compound; functional; phosphorus-fluorine distance in the activated complex (bond being broken) [angstrom]; ν‡ (magnitude of the imaginary frequency, fixed slab) [cm⁻¹]; net Bader charge of the adsorbate at the transition state [e]; ΔE_ZPE‡ for the forward reaction [eV]
PF2O(a) → PFO(a) + F(a) on the Rh(211) facet; rev-vdW-DF2; 2.11; 188; -0.66; -0.04